Crystal & Space group & Functional & Remark & Result \\
\hline
LaCoSi$_{2}$ & Cmcm & DFT-r2SCAN & With all its spins parallel, the crystal lies 2.5 meV per spin above this order in r2SCAN, which is far less than in the model. So its spins don't follow the model, and none of these values can be relied on & average on-site plus induced spin moment μ$_{s}$ per Co 0.48 μB \\
Rb$_{2}$LiPdF$_{6}$ & I4/mmm & DFT-r2SCAN & - & average on-site plus induced spin moment μ$_{s}$ per Pd 1 μB \\
Ag3RuI2F6 & C2/m & DFT-r2SCAN & - & average on-site plus induced spin moment μ$_{s}$ per Ru 3 μB \\
RaMn2F6 & P-31m & r2SCAN+U & - & average on-site plus induced spin moment μ$_{s}$ per Mn 5 μB \\
Hg$_{3}$MnBr$_{8}$ & R-3m & r2SCAN+U+rVV10 & - & average on-site plus induced spin moment μ$_{s}$ per Mn 5 μB \\
MgAlCrS$_{4}$ & Imma & DFT-r2SCAN & - & average on-site plus induced spin moment μ$_{s}$ per Cr 3 μB \\
MgZrMn$_{4}$ & F-43m & DFT-r2SCAN & - & average on-site plus induced spin moment μ$_{s}$ per Mn 2.98 μB \\
MnN$_{4}$H$_{8}$Cl$_{2}$ & C2/m & r2SCAN+rVV10 & - & average on-site plus induced spin moment μ$_{s}$ per Mn 5 μB \\
GdAgSe$_{2}$ & I4$_{1}$md & r2SCAN+rVV10 & - & average on-site plus induced spin moment μ$_{s}$ per Gd 7 μB \\
ZrNbMn2 & P4/mmm & DFT-r2SCAN & - & average on-site plus induced spin moment μ$_{s}$ per Mn 1.97 μB \\
Ni$_{3}$VSeS$_{3}$ & R3m & DFT-r2SCAN & - & average on-site plus induced spin moment μ$_{s}$ per Ni 0.97 μB \\
Na5TcO4F2 & Amm2 & DFT-r2SCAN & - & average on-site plus induced spin moment μ$_{s}$ per Tc 2 μB \\
Sr$_{2}$ZrOsO$_{6}$ & C2/m & DFT-r2SCAN & - & average on-site plus induced spin moment μ$_{s}$ per Os 1.99 μB \\
FrTlMnCl$_{4}$ & P2$_{1}$/m & r2SCAN+U+rVV10 & - & average on-site plus induced spin moment μ$_{s}$ per Mn 5 μB \\
TaCoNiZn & F-43m & DFT-r2SCAN & - & average on-site plus induced spin moment μ$_{s}$ per Co 1.98 μB \\
RbHg$_{2}$MnCl$_{8}$ & P-1 & r2SCAN+U+rVV10 & - & average on-site plus induced spin moment μ$_{s}$ per Mn 4 μB \\